According to rev-vdW-DF2, the oxygen atom adsorbed on the Co/Si termination of CoSi(100) (adsorbate density 10.3 O nm⁻² (8/cell), lowest-energy position of the weakest-bound atom, remaining adsorbates on the surface) (remark: metastable, as a structure with a displaced host atom lies lower) has a vertical position of O above the clean surface's outermost atoms of 0.24 Å, a nearest-neighbor O–Si distance of 1.71 Å, a nearest-neighbor O–Co distance of 1.91 Å, a shortest distance from this oxygen atom to another oxygen atom of the layer of 2.50 Å and a Bader charge on O of -1.47 e.